DFT results

Task: estimate the HSE06 result for MgCdO$_2$ in #160.
Answer: computed smallest direct gap 2.154 eV

Q: What does r²SCAN give for TiCoPdGa in #119 (at 4 GPa)?
A: The volume is 13.2 Å³/atom.

Task: estimate the PBEsol result for K$_4$AuCl$_3$ in #221.
Answer: Poisson's ratio (Hill average) 0.278, longitudinal speed of sound in a polycrystal 3.062 km/s, transverse speed of sound in a polycrystal 1.698 km/s and elastic Debye temperature 177.3 K

Q: What does RPA@r2SCAN give for CsIrTe$_2$ in #164?
A: The energy of formation is -0.63 eV/atom.